Computed values

InAu₆Pd₁₂ in R3̄ by r2SCAN -> zz component of the Au electric-field-gradient tensor in its principal axis system -1.17 ×10²¹ V/m², asymmetry parameter of the electric field gradient at Au 0.30, magnitude of the Au quadrupole coupling constant 15.5 MHz, highest nuclear quadrupole resonance frequency of gold 7.88 MHz
PtSn4-type Sn₄Ir by r2SCAN -> zz component of the Ir electric-field-gradient tensor in its principal axis system 6.95 ×10²¹ V/m², asymmetry parameter of the electric field gradient at Ir 0.28, magnitude of the Ir quadrupole coupling constant 137 MHz, highest nuclear quadrupole resonance frequency of iridium 69.5 MHz